Simulation summary

Ge2SiTe2Zn [R3m]
functional: LDA
lowest optical phonon at the zone centre (negative if imaginary): 39.74 cm⁻¹